With DFT-r2SCAN, we obtain for Ba2PbO3 in P213 a magnetic moment of 0.0 μB/atom.